Simulation summary

[r2SCAN+rVV10] Cs6RaI8 in R-3: mean Bader basin volume (Cs) = 40.5 Å³, mean Bader basin volume (Ra) = 33.5 Å³, mean Bader basin volume (I) = 59.1 Å³
[r2SCAN] GaPtLu in Pnma: plasma frequency = 4.51 eV, rms Fermi velocity = 5.70 ×10⁵ m/s, resistivity times mean free path = 14.5 ×10⁻¹⁶ Ω m², lowest plasma frequency = 3.72 eV, highest plasma frequency = 5.07 eV, resistivity times mean free path along best axis = 11.2 ×10⁻¹⁶ Ω m²